Calculated properties

the reaction IrH(CO)2* → Ir(CO)2* + H* on Ir(111)
functional: rev-vdW-DF2
remark: this method missed its lab check
E_a from the adsorbed reactant: 0.18 eV

amorphous In-Ga-Zn-O (In:Ga:Zn = 10:1:1), O atom (bonded to 2 In and 1 Ga; to 2 In, 1 Ga and 1 Zn without the defect; 3.13 Å from the defect) at an O vacancy (charge +2; the missing O was bonded to 3 In; nearest metals In at 2.4 Å, In at 2.6 Å, In at 2.9 Å, In at 2.9 Å and Zn at 3.2 Å)
functional: LAK on r²SCAN geometries
remark: such values missed their lab check; a learned potential made the glass; the sign means little, as η is near 1
oxygen-17 quadrupolar coupling C_Q: 4.23 MHz

amorphous In-Ga-Zn-O (In:Ga:Zn = 1:1:2), O atom (bonded to 3 In and 1 Zn at 1.96 to 2.52 Å), sample 5, generated by quenching, no defect introduced
functional: HSE06 on r²SCAN geometries
remark: such values missed their lab check; a learned potential made the glass
oxygen-17 quadrupolar coupling C_Q: -2.04 MHz

the reaction CH2NH* → CH2* + NH* on Mo(321)
functional: RPBE//rev-vdW-DF2
remark: not checked against measurements
ΔE_rxn (species adsorbed separately): -0.75 eV

ordered Hf₀.₅Zr₀.₅O₂ (P1̄, triclinic), Cu substituting for Zr, ordered phase of the alloy
functional: HSE06
remark: this method missed its lab check on levels
ZPL position for electron capture by a center of charge -1: 4.02 eV
Franck–Condon shift for electron capture at charge -1: 1.15 eV
average phonon energy ⟨ħω⟩ for electron trapping at a defect of charge -1: 58 meV
classical barrier for nonradiative electron capture in the -1 charge state: 1.78 eV
PL peak position for radiative electron capture by the -1 charge state: 2.87 eV
emission FWHM at 300 K for electron capture in charge state -1: 0.68 eV

5-atom Rh cluster on α-cristobalite SiO₂(101) with 4.9 F per 100 Å², lowest-energy structure found, unreacted with the surface
functional: rev-vdW-DF2
remark: the same calculation in r2SCAN+rVV10 missed its lab check; rests on an intact structure that is metastable against reacting with the surface
formation energy per atom with respect to bulk metal: 2.83 eV
cluster binding energy per atom with respect to atoms in vacuum (> 0 if bound): 3.28 eV
energy cost of dividing into two surface-bound clusters with 3 and 2 atoms: 5.10 eV

bare Ru(0001), reaction CCTBA → C12H9Co2O6* + H* (by C-H scission; CCTBA = dicobalt hexacarbonyl tert-butylacetylene), 1.01 nm² cell, gas at 10 Pa
functional: transition-state theory on rev-vdW-DF2//r²SCAN+rVV10
remark: this method missed its lab check on sticking probabilities
lg(k_rev/s⁻¹), T = 250 °C: 6.0
log10 of the reactive uptake coefficient at 250 °C: 0.0

gas-phase reaction BBr3 + H2S → BBr2(SH) + HBr
functional: transition-state theory on ωB97M-V//PBE0-D3(BJ)
remark: not checked against measurements; the barrier from the reactants' complex may be much higher
log10(k_obs/s⁻¹) under pseudo-first-order conditions, 100 Pa co-reactant, 200 °C: -5.6
log10(k_obs/s⁻¹) under pseudo-first-order conditions, 100 Pa co-reactant, 300 °C: -4.1
log10(k_obs/s⁻¹) under pseudo-first-order conditions, 100 Pa co-reactant, 400 °C: -3.0

the gas-phase dissociative electron attachment e⁻ + BMe2(NSi2H6) → BMe(NSi2H6) + CH3⁻
functional: CCSD(T)//ωB97X-D3(BJ)
remark: not checked against measurements
thermochemical threshold E_th(0 K): 4.26 eV

substitutional H at the Mo site 5.0 Å below the Si-terminated (112) surface of tetragonal MoSi₂, H sits at the side of the vacancy, whose formation is included
functional: rev-vdW-DF2
remark: this method missed its lab check on pure metals
substitution energy (H taken from gaseous ½ H2, Mo returned to solid Mo): 3.85 eV

c-In₂O₃, C–N defect pair (C_O–N_O), charge +3, atom: N with 1 C at 1.29 Å and 3 In at 2.22 to 2.42 Å, part of the defect
functional: PBEsol ΔSCF on r²SCAN geometries
remark: such values missed their lab check
N 1s binding energy minus that of nitrogen substituting for oxygen in charge state -1: 3.15 eV

the reaction SiHCH3* → SiCH3* + H* on Si-terminated IrSi(011) (axes b < a < c)
functional: harmonic transition-state theory on rev-vdW-DF2
remark: this method missed its lab check on barriers; the saddle has no imaginary mode on a rigid slab
log10 k_fwd (s⁻¹) at 200 °C: 8.2
log10 k_fwd (s⁻¹) at 300 °C: 8.9
log10 k_fwd (s⁻¹) at 400 °C: 9.5
lg(k_rev/s⁻¹) at 300 °C, site-normalised, unit coverages: 8.3

low-density amorphous InGaZnO₄ (4.75 g/cm³), O atom (bonded to 1 Ga and 2 Zn; 3.75 Å from the defect) at interstitial H (charge +1; as a hydroxyl; nearest metals Zn at 2.4 Å, In at 2.5 Å, Zn at 2.8 Å, Zn at 2.9 Å and Ga at 3.2 Å)
functional: HSE06 on r²SCAN geometries
remark: such values missed their lab check; a learned potential made the glass; includes a lasting rearrangement of the glass
oxygen-17 quadrupolar coupling C_Q: 4.87 MHz

diamond-cubic Ge (Fd-3m), Se on Ge's site, neutral
functional: r²SCAN
remark: rough, as its electronic state depends on the k-points; sensitive to a small gap between the defect's levels
on-site IFC of Se (softest axis): 5.1 eV/Å²
middle eigenvalue of the on-site force-constant matrix of Se: 5.1 eV/Å²
on-site force constant of Se along the stiffest direction: 6.1 eV/Å²

GaP (F4̄3m, cubic), Mg_Ga at the (111) CTB, rotational twin, charge state -1
functional: r²SCAN (VASP)
remark: not checked against measurements; uncertain by about 0.005 eV from the potential step across the fault
dopant segregation energy at the site closest to the fault plane, taken from the side of the polar fault with the lower dopant energy, negative values meaning segregation is favored: -0.023 eV

aqueous conversion of [Co(OH)3(H2O)3] (octahedral, singlet) to [Co(OH)3(H2O)2] (trigonal bipyramidal, quintet), mass-balanced with liquid-phase water
functional: r²SCAN-D4/SMD//B3LYP-D4 with no outer waters
remark: not checked against measurements
standard free energy change ΔG° at 25 °C: -9.1 kJ mol⁻¹

Si(100)-(2×1):H with one H per dimer atom, reaction Si-H* + MoO2Cl2 → Si-Cl* + MoHO2Cl, surface cell area 1.18 nm²
functional: optB88-vdW//r²SCAN+rVV10
remark: r2SCAN+rVV10 missed its lab check on barriers; a lower, reacted state exists
activation barrier relative to the adsorbed state: 0.99 eV

4H-SiC (P63mc), Mg on Si's site next to a vacancy of Si, 4H polytype, charge +1, spin 3/2, on the quasi-cubic site of Si and the quasi-cubic site of Si, about C1 symmetry, nucleus: Si with 4 C at 1.84 to 1.89 Å, 1.84 Å from the atom with the most spin
functional: HSE06
remark: a state with opposed spins is lower; the ground state is unsure; the isotropic part lacks core polarization
isotropic hyperfine constant a(²⁹Si): 12.0 MHz
axial spin-dipolar term b of the ²⁹Si A-tensor (A∥ = a_iso + 2b): 0.27 MHz

the aqueous equilibrium [In(H2O)6]³⁺ + C7H3NO4²⁻ ⇌ [In(C7H3NO4)(H2O)4]⁺ + 2 H2O, ligand, in any protonation state: dipicolinate
functional: ωB97M-V/C-PCM//B3LYP-D4 with no outer waters
remark: the same calculation in ωB97M-V/SMD missed its lab check
log₁₀ K_bind (25 °C): 44.0

gaseous AlHCl, name: chlorohydridoaluminium
functional: ωB97M-V//ωB97X-D3(BJ)
energy change on structural relaxation of the cation after vertical ionization: -0.90 eV
negative-ion energy change on relaxing from the neutral's geometry: -0.42 eV

amorphous In-Ga-Zn-O (In:Ga:Zn = 3:1:1), O atom (bonded to 3 In and 1 Zn at 1.93 to 2.24 Å), sample 2, generated by quenching, no defect introduced
functional: LAK on r²SCAN geometries
remark: such values missed their lab check; a learned potential made the glass
oxygen-17 quadrupolar coupling C_Q: 3.35 MHz

amorphous In-Ga-Zn-O (In:Ga:Zn = 1:2:1), Ga atom (bonded to 4 O; 2.99 Å from the defect) at an O vacancy holding one H (charge +1; as H on metal; the missing O was bonded to 2 In and 1 Ga; nearest metals In at 2.0 Å, In at 2.1 Å, Ga at 3.0 Å, In at 3.3 Å and Zn at 3.3 Å)
functional: LAK on r²SCAN geometries
remark: such values missed their lab check; a learned potential made the glass
⁷¹Ga quadrupolar coupling constant C_Q: 45.9 MHz

monoclinic P21/c Hf₀.₅Zr₀.₅O₂ with 18.8% cation-site La doping and 4.69% of O sites vacant for charge compensation, zero external stress, random alloy modelled by one Hf₁₃Zr₁₃La₆O₆₁ SQS
functional: HSE06
remark: not checked against measurements; the monoclinic phase is strongly distorted
smallest of the three pseudocubic lattice parameters: 5.254 angstrom
intermediate-length cell edge in the pseudocubic setting: 5.272 angstrom
longest cell edge in the pseudocubic setting: 5.409 angstrom

2H-WSe2 (P63/mmc), Cr on W's site
functional: DD-RSH-CAM
remark: this method missed its lab check on levels
FWHM at 300 K of the luminescence from hole capture by a centre of charge -1: 0.16 eV

polar orthorhombic (Pca21) Hf0.5Zr0.5O2 with Ca on 3.12% of the cation sites and compensating vacancies on 1.56% of the O sites, (001) film at 0% biaxial strain, one quasi-random Zr16Hf15CaO63 cell
functional: r²SCAN+rVV10
average effective coordination number of Ca: 6.0
average bond distance of Ca to its bonded neighbors: 2.298 angstrom
average effective coordination number of Hf: 6.7
average bond distance of Hf to its bonded neighbors: 2.129 angstrom
average effective coordination number of Zr: 6.6
average bond distance of Zr to its bonded neighbors: 2.143 angstrom

solid Ta(acac)(OMe)4, crystalline molecular solid, Pbca phase, Z = 8 per primitive cell
functional: r²SCAN-D4//rev-vdW-DF2
remark: the same calculation in rev-vdW-DF2 missed its lab check on differences between like compounds
sublimation energy at 0 K without ZPE: 118.3 kJ mol⁻¹
heat of sublimation at 298 K (approximated as static energy − 2RT): 113.3 kJ mol⁻¹
D4 contribution to ΔE_sub (static): 60.4 kJ mol⁻¹

reaction Cu(hfac)2* → Cu(CF3C(O)CC(CF3)O)(hfac)* + H* on Al-terminated θ-CuAl2(001) precovered with 3.8 CH3 per nm², 1.83 nm² cell, hfac: hexafluoroacetylacetonate
functional: r²SCAN+rVV10//rev-vdW-DF2
remark: the same calculation in rev-vdW-DF2 missed its lab check on clean surfaces' barriers; the surface itself rearranges; it may split as it lands; the search may have missed a lower arrangement of the layer
E_a from the adsorbed reactant: 2.66 eV

reaction 3 [AlH(CH3)2]2(g) + 1/2 [ScI3]2(g) → Al3Sc(s) + 3 AlI(g) + 3 H2(g) + 12 CH3(g)
functional: RPBE//rev-vdW-DF2
remark: this method missed its lab check, putting depositions too far uphill
E_elec(products) − E_elec(reactants): 25.92 eV
Gibbs reaction energy at 200 °C, all gases at 1 bar each: 15.12 eV
Gibbs reaction energy at 300 °C, all gases at 1 bar each: 13.16 eV
Gibbs reaction energy at 400 °C, all gases at 1 bar each: 11.21 eV

gaseous SiH(NMe2), name: (dimethylamido)hydridosilicon
functional: CCSD(T)//ωB97X-D3(BJ)
remark: not checked against measurements
IE_v: 8.44 eV
IP_ad: 8.08 eV

gaseous TaH5, name: tantalum pentahydride
functional: PBE0-D3(BJ)//ωB97X-D3(BJ)
remark: not checked against measurements
IE_v: 10.85 eV
IE_ad (rearranged cation structure): 8.46 eV
vertical EA: 1.12 eV
adiabatic electron affinity (AEA): 1.34 eV
anion vertical detachment energy: 1.62 eV

an isolated pair of neutral Cu and Hf atoms, lowest electronic state found, head-on collision, by centre-of-mass energy
functional: scalar-relativistic MP2
remark: not checked against measurements
distance of closest approach r_0 at E = 300 eV: 0.853 angstrom

O_i in a-In-Zn-O (In:Zn = 5:1), site geometry at q = 0: peroxide, O(1)–In 2.16, 2.24 Å, O(2)–In 2.16, 2.28 Å, E_F = E_C, ½O₂ reference
functional: DD-PBE0
remark: a learned potential made the glass; not checked against measurements, and a related check on crystals missed; one site in one model
formation energy in charge state 0: 0.59 eV